crystal; symmetry; method; remark; formation energy [eV per atom]
HgCd3MgSeTe4; P1; PBEsol+D3; -; -0.38
HfZrCl4Br4; P2; rev-vdW-DF2; -; -1.84
intermetallic AuAg3In; R3m; r2SCAN; -; 0.01
intermetallic TiTaAl4; Cmcm; SCAN+rVV10; doubtful: it includes the strain energy of another functional's geometry; -0.37
indium gold arsenide (InAuAs2); C2/m; MACE-MPA-0 (machine-learned potential); -; -0.10
AgAlMo8Nb4Ti2; C2/m; HSE06; -; 0.10
intermetallic ZrCuAl; P-6m2; HSE06; doubtful: it includes the strain energy of another functional's geometry; -0.42
Cd2SePo; I-42d; r²SCAN-L; -; -0.51
intermetallic CaLa4Ag5; P4/mmm; HSE06; doubtful: it includes the strain energy of another functional's geometry; -0.27
intermetallic CoNi4; R-3m; r2SCAN; -; 0.00
intermetallic Ca2Mg3InZn8; P-4m2; MS0; doubtful: it includes the strain energy of another functional's geometry; -0.20
mu-Co7Ta6; -; N12; doubtful: it includes the strain energy of another functional's geometry; -0.25